First-principles data

At the HSE06 level, MgIn2P2 (P63/mmc) (remark: doubtful: it includes the strain energy of another functional's geometry) shows a ΔEf of -0.4 eV/atom.
At the PET-OMat-S (machine-learned potential) level, ordered LiMg0.5Cd0.5N (R3m) shows a ΔEf of -0.3 eV/atom.
At the SCAN level, CdHgO2 (I-42d) (remark: doubtful: it includes the strain energy of another functional's geometry) shows a ΔEf of -0.7 eV/atom.
According to PBEsol, AlGaTa2O8 (Cm) has a ΔEf of -2.8 eV/atom.
At the HSE06 level, GeN8PbSi4 (I-4) (remark: doubtful: two programs disagree under PBEsol) shows a ΔEf of -0.5 eV/atom.
At the HSE06 level, AuAg2Sn4 (C2/m) shows a ΔEf of 0.0 eV/atom.
According to r²SCAN, B4CoFe4Pt3 (Amm2) has a ΔEf of -0.1 eV/atom.
At the PBEsol level, Au2S4SiSr (I222) shows a ΔEf of -0.8 eV/atom.